First-principles data

Formula  Symmetry  System  Method  Remark  Result  measured
monoclinic CdS  Cm  -  DD-r2SCANH  -  calculated widest gap near the Fermi level 2.493 eV; calculated gap between filled and empty levels 2.493 eV  CdS (greenockite, P63mc): band gap = 2.4 eV
orthorhombic Ba2O4Si  -  -  GGA-PBEsol  -  calculated widest gap near the Fermi level 4.893 eV; calculated gap between filled and empty levels 4.893 eV  -
monoclinic Cd2Cs2Po2S  C2/m  neutral cadmium vacancy defect, supercell size: 28 atoms  HSE06 hybrid DFT  doubtful  calculated widest gap near the Fermi level 1.283 eV; net spin moment of the cell 0.000 μB; largest spin moment on one atom 0.076 μB  -
monoclinic Bi2ClS4Sc  C2/m  substitutional phosphorus impurity at the sulfur site (next to 1 Bi and 2 Sc), 1 out of 12  optB86b-vdW  -  calculated widest gap near the Fermi level 1.474 eV; calculated gap between filled and empty levels 0.000 eV  -